Calculated properties

According to r2SCAN, tetragonal FeMn [P4/mmm] (under uniaxial strain of +2.4% in the [001] direction) (remark: doubtful) has a DOS near EF (about ±0.2 eV) of 1.419 states/eV per atom, an avg. Fermi velocity vF of 3.296 10⁵ m/s, a strain energy of 4.887 meV/atom and a uniaxial stress (+ tensile, − compressive) of 6.631 GPa. At the PBEsol level, a 2D sheet of ordered MoSe0.5S1.5 (uniaxial strain of +0.8% parallel to the shortest primitive vector) shows an ionization energy of 5.79 eV.